DFT results

According to r2SCAN on HSE06 geometries, the Ba_Hf–Cu_i pair in monoclinic hafnium oxide in No. 14 (charge 0, spin 1/2, about C1 symmetry, nucleus: Cu with 4 O at 1.90 to 1.93 Å and 2 Hf at 2.55 to 2.56 Å, part of the defect and with the most spin) (remark: transition-metal guests' couplings missed their lab check; the orbital term is left out, and may be large) has an anisotropic part (A∥ − A_iso)/2 of the ⁶³Cu hyperfine interaction of -222 MHz. According to DD-PBE0 on HSE06 geometries, the Al_Zn–Cu_Zn pair in zinc oxide (charge +1, spin 1/2, about Cs symmetry, nucleus: Cu with 4 O at 1.92 to 2.18 Å, part of the defect and with the most spin) (remark: transition-metal guests' couplings missed their lab check; the orbital term is left out, and may be large) has an anisotropic part (A∥ − A_iso)/2 of the ⁶³Cu hyperfine interaction of -284 MHz.